Simulation summary

HSE06 run on SrZrAs2O8 (space group C2/m) finished: a-axis lattice constant = 8.579 Å, cell length b = 5.596 Å, lattice constant c = 7.624 Å